[AM05] bismuth oxysulfide (Bi2O2S) (P-3m1), biaxial ε_∥ = -1%, (0001) plane: lowest zone-center optical phonon frequency (negative if imaginary) = 71.91 cm⁻¹
[DFT (PBEsol)] Cu2GeS2Se (Imm2): lowest zone-center optical phonon frequency (negative if imaginary) = 67.54 cm⁻¹
[vdW-DF2] RbMg4Sb3 (P4/mmm), at 4 GPa: lowest zone-center optical phonon frequency (negative if imaginary) = 58.69 cm⁻¹
[DFT (r2SCAN)] MgPb5 (P-62m): lowest zone-center optical phonon frequency (negative if imaginary) = 17.82 cm⁻¹
[MACE-MPA-0+D3(BJ) (machine-learned potential)] ZrSn2S4Se2 (P3m1), -1.5% uniaxial strain along [11-20]: lowest zone-center optical phonon frequency (negative if imaginary) = 22.88 cm⁻¹
[DFT (r2SCAN)] MgHgGe2As4 (I-4), ε_[001] = -1.2%, uniaxial: lowest zone-center optical phonon frequency (negative if imaginary) = 41.59 cm⁻¹
[DFT (r2SCAN)] AgCuV2O4 (P-6m2) (remark: doubtful): lowest zone-center optical phonon frequency (negative if imaginary) = -142.6 cm⁻¹
[DFT (r2SCAN)] zinc germanate (Zn2GeO4) (Cmmm): lowest zone-center optical phonon frequency (negative if imaginary) = 81.31 cm⁻¹